First-principles data

compound  symmetry  theory  ρ × λ (directional average) [10⁻¹⁶ Ω m²]  in-plane ρλ product [10⁻¹⁶ Ω m²]  ρ$_{0}$ × λ (∥ c) [10⁻¹⁶ Ω m²]  isotropic Poisson ratio (VRH)  longitudinal wave speed c$_{L}$ in a polycrystal [km s⁻¹]  aggregate shear-wave velocity V$_{S}$ [km s⁻¹]
TaNbC$_{2}$  No. 187  DFT (r2SCAN)  7.335  6.245  11.27  0.323  6.466  3.307